DFT results

compound  case  theory  remark  indium-115 isotropic HFC constant [MHz]  anisotropic ¹¹⁵In hyperfine interaction constant b (A∥ = a + 2b) [MHz]
bixbyite In₂O₃  Ir(In), charge +3, spin 3/2, on the In site with 6 O at a mean 2.18 Å, about S6 symmetry, nucleus: In with 6 O at 2.16 to 2.24 Å, 5.08 Å from the atom with the most spin, mean of 6 alike  HSE  the isotropic part lacks core polarization  -3.96  0.10